Simulation summary

- tetragonal AgHf (P4/nmm), r2SCAN-optimized geometry: r2SCAN + Boltzmann transport with a constant mean free path (remark: not checked against measurements) transverse orbital magnetoresistance Δρ/ρ (averaged over three axes, with field times mean free path at 100 T nm) 0.71 %, transverse orbital magnetoresistance Δρ/ρ (averaged over three axes, with field times mean free path at 1000 T nm) 24 %, longitudinal orbital magnetoresistance Δρ/ρ (averaged over three axes, with field times mean free path at 100 T nm) 0.34 %, longitudinal orbital magnetoresistance Δρ/ρ (averaged over three axes, with field times mean free path at 1000 T nm) 11 %
- YNiIn (P-62m), r2SCAN structure: r2SCAN + spin-orbit coupling + Boltzmann transport with a constant mean free path (remark: not checked against measurements) transverse orbital magnetoresistance Δρ/ρ (averaged over three axes, with field times mean free path at 100 T nm) 2.2 %, transverse orbital magnetoresistance Δρ/ρ (averaged over three axes, with field times mean free path at 1000 T nm) 49 %, longitudinal orbital magnetoresistance Δρ/ρ (averaged over three axes, with field times mean free path at 100 T nm) 1.1 %, longitudinal orbital magnetoresistance Δρ/ρ (averaged over three axes, with field times mean free path at 1000 T nm) 19 %